## amorphous InGaZnO4 of low density (5.24 g/cm³), O atom (bonded to 1 In, 1 Ga and 1 Zn; to 2 In, 1 Ga and 1 Zn without the defect; 3.65 Å from the defect) at an O vacancy holding two H (charge 0; as two H on metals; the missing O was bonded to 2 Ga and 1 Zn; nearest metals Ga at 1.9 Å, Zn at 2.1 Å, Ga at 2.2 Å, In at 3.4 Å and Ga at 3.7 Å)
r²SCAN results
remark: not checked against measurements; a learned potential made the glass; with the core hole its sign may differ
initial-state O 1s binding-energy shift (relative to its element's mean in the defect-free film): 0.35 eV
initial-state O 1s binding-energy shift (relative to the same atom without the defect): -0.08 eV